Computed values

Task: estimate the PET-OMat-S (machine-learned potential) result for ZrIrCuAl intermetallic (space group P-43m).
Answer: aggregate shear-wave velocity VS 1.915 km/s and Debye temperature (elastic) 256.4 K

Q: What does SevenNet-0 (machine-learned potential) give for indium scandium nitride (InScN2) (space group P3m1)?
A: The aggregate shear-wave velocity VS is 3.274 km/s and the Debye temperature (elastic) is 450.4 K.